Simulation summary

CuLaP₂Zn (P3m1), anion: P
functional: r²SCAN
energy of hydrolysis to PH3: -1.29 eV per H₂O